Calculated properties

| Formula | Case | Method | Remark | Hirshfeld charge on the S atom [e] | Hirshfeld spin population on the S atom |
|---|---|---|---|---|---|
| gaseous S(NMe2)2⁻ | doublet, in loosely held pieces, anion of: bis(dimethylamido)sulfur | ωB97X-D3(BJ) | the ion is at best metastable | -0.50 | 0.03 |